Computed values

LaCu₂Al₃ (P6/mmm, hexagonal) was studied in DFT (PBEsol), where its compression modulus equals 99 GPa.
Within Stillinger-Weber (force field), Cd₂ZnSeTe₂ (C222, orthorhombic) (remark: doubtful: it relaxed to a cell whose proportions differ from the given one's by over 8%) is found to have a cell volume per atom of 28 A^3/atom.
ordered Ge₀.₅Si₀.₅C (P4̄m2, tetragonal) (under 8 GPa) was studied in evGW0@PBEsol, where its computed minimum direct band gap equals 2.702 eV.
BaPb2SnTe4 (P2/m) was studied in optPBE-vdW, where its computed bandgap equals 0.8 eV.
Within HSE06 hybrid DFT, ScAgS₂ (P4̄2₁m, tetragonal) is found to have a highest Γ-point phonon frequency of the simulation cell of 312.5 cm-1.
Within PET-OMAD-S (machine-learned potential), CdGePAs (R3m) is found to have a GH of 20.81 GPa, a Young's modulus (Voigt–Reuss–Hill average) of 55.88 GPa, a C11 of 90.22 GPa, a C12 of 52.12 GPa, a C13 of 36.93 GPa and a C33 of 98.98 GPa.
Zr2CP (P4/mmm) was studied in MS0, where its cell volume per atom equals 16 A^3/atom.
Within DFT (PBEsol), SnGe7C4 (P3m1) (remark: without LO-TO splitting) is found to have a highest-frequency Γ mode without LO–TO splitting of 663 cm-1.
SrAgLaIn (P4mm) was studied in optB88-vdW (remark: doubtful), where its ⟨vF⟩ equals 2.884 10⁵ m/s.
Within DFT (PBEsol), Zr₂Ir (I4/mmm, tetragonal) is found to have an electron-phonon resistivity at 300 K of 33 μΩ cm.
Ag3CuIn2 (Pm) (+2.25% shear strain between [001] and [010]) was studied in r2SCAN meta-GGA, where its mean distance to the closest neighbouring atom equals 2.837 Å, its shortest Ag nearest-neighbour distance equals 2.813 Å and its maximum first-shell Ag–neighbour separation r_max equals 3.112 Å.
IrCo₂Al₃ (Cmmm, orthorhombic) was studied in r2SCAN meta-GGA, where its cell volume per atom equals 12 A^3/atom.
Al₆N₂P₃As (P3m1, trigonal) was studied in PET-MAD-S 1.6 (machine-learned potential), where its enthalpy of formation equals -0.7 eV per atom.
Within DFT (PBEsol), Sr2MnSnO6 (I4/m) is found to have an average electron effective mass of 0.85 m_e.
Within DFT (PBEsol), Gd₅In (P4/mmm, tetragonal) is found to have a cell volume per atom of 29 A^3/atom.
Within PET-OMAD-S (machine-learned potential), Nb₄Ta₃Mo₂ (P3̄m1, trigonal) (at the lattice parameters of Nb₄W₃Mo₂) (remark: without LO-TO splitting) is found to have a highest-frequency Γ mode without LO–TO splitting of 234 cm-1.
Ba₃CoO₆ (C2/m, monoclinic) was studied in r2SCAN meta-GGA, where its lowest zone-centre optic mode frequency (negative when imaginary) equals 79.70 cm-1.
HgCd₂Zn₃Te₆ (P3m1, trigonal) was studied in DFT (PBEsol), where its average electron effective mass equals 0.04 m_e.
Within DFT (PBEsol), BaScTe₃ (C2/m, monoclinic) is found to have a hole effective mass (harmonic mean over directions) of 0.935 m_e, a GH of 12.74 GPa, a Young's modulus (Voigt–Reuss–Hill average) of 33.16 GPa, a ν_VRH of 0.302, a longitudinal acoustic velocity (polycrystalline average) of 2.901 km s⁻¹ and a speed of sound (shear waves, polycrystal) of 1.545 km s⁻¹.
Within DFT (PBEsol), wolframite indium tantalate (P2/c, monoclinic) (shear strain of +2.25% between the [100] and [010] directions) is found to have a lowest zone-centre optic mode frequency (negative when imaginary) of 104.9 cm-1, an average high-frequency dielectric constant of 4.950 and a n∞ (orientational average) of 2.225.
Within MACE-MPA-0+D3(BJ) (machine-learned potential), In2Al2NP3 (Amm2) (-4.5% biaxial strain in the (001) plane, other dimensions held) is found to have a lowest zone-centre optic mode frequency (negative when imaginary) of 46.16 cm-1.
Within r2SCAN meta-GGA, Li₄CuNBrCl (Imm2, orthorhombic) ((010) plane strained biaxially by -0.5%) is found to have a static dielectric constant κ of 9.
Within PET-MAD-S 1.6 (machine-learned potential), BaMg₂AgGa (I4mm, tetragonal) is found to have a GH of 16.95 GPa, a Young's modulus (Voigt–Reuss–Hill average) of 44.70 GPa, a C11 of 61.03 GPa, a C12 of 26.52 GPa, a C13 of 35.82 GPa and a C33 of 51.84 GPa.
Na₄Be₄AsP₃ (I4mm, tetragonal) (under 3 GPa) was studied in DFT (PBEsol) (remark: without LO-TO splitting), where its highest-frequency Γ mode without LO–TO splitting equals 599 cm-1.
AgCuSc₂Se₄ (I4̄2m, tetragonal) was studied in PET-MAD-S 1.6+D3(BJ) (machine-learned potential), where its lowest zone-centre optic mode frequency (negative when imaginary) equals 15.83 cm-1.
Within DFT-LDA, CdZn₄SeTe₄ (R3m, rhombohedral) is found to have a cell volume per atom of 27 A^3/atom.
KRbCdFCl₃ (Imm2, orthorhombic) was studied in HSE06 hybrid DFT, where its computed bandgap equals 4.9 eV.
Within DFT (PBEsol), NiCu₄ (I4/m, tetragonal) (remark: without LO-TO splitting) is found to have a highest-frequency Γ mode without LO–TO splitting of 250 cm-1.
Ga₃AlPAs₃ (R3m, rhombohedral) ((112̄0) plane strained biaxially by +1.2%) was studied in DD-r²SCANH, where its computed bandgap equals 1.7 eV.
WMnFeAl (F4̄3m, cubic) was studied in SevenNet-0 (machine-learned potential), where its cell volume per atom equals 13 A^3/atom.
Within rVV10, ordered GaTe₀.₅S₀.₅ (P3̄m1, trigonal) (shear strain of +2.25% between the [11̄00] and [0001] directions) is found to have a lowest zone-centre optic mode frequency (negative when imaginary) of 19.23 cm-1.
RbMgTlF₄ (I4mm, tetragonal) was studied in r²SCAN+D3(BJ), where its static dielectric constant κ equals 13.